Simulation summary

## PbCd$_{2}$S$_{3}$ (space group Cc), -3.6% uniaxial strain parallel to [010]
PBEsol results
longest Cd–neighbour distance in the first coordination sphere: 2.547 angstrom
⟨ε$_{⊥}$⟩: 1.803 %